Calculated properties

Crystal  Theory  Remark  Lowest hopping diffusion barrier [eV]
Co monomer on Mo(110) with a quarter of the first-layer atoms replaced by Ru  PBEsol  not checked against measurements; functionals disagree on its spin; the added element's arrangement is assumed  0.607
a single Al adatom on Rh(111) under 1.5% of biaxial compression  PBEsol  not checked against measurements  0.181
Cr adatom on Pd(111)  RPBE  the same calculation in r2SCAN+rVV10 missed its lab check on barriers; the slab's magnetism may be an artefact  0.071
V adatom on Al(111)  PBEsol  the same calculation in r2SCAN+rVV10 missed its lab check on barriers  0.110
a single Ru adatom on Ru(0001) with a quarter monolayer of Cl  RPBE  not checked against measurements; the adatom is metastable, as it's lower once it enters or rearranges the surface; it may sink or react before it hops; the added element's arrangement is assumed  0.675
isolated Ga atom on F–Si(111) with one F bonded to every outermost Si atom  PBEsol  the same calculation in r2SCAN+rVV10 missed its lab check on barriers; an idealized termination  0.127
Mg adatom on Ta(110)  r2SCAN+rVV10  this method missed its lab check on barriers  0.091
Au₁ on 1.5% biaxially strained (tensile) monolayer WS2  rev-vdW-DF2  the same calculation in r2SCAN+rVV10 missed its lab check on barriers  0.062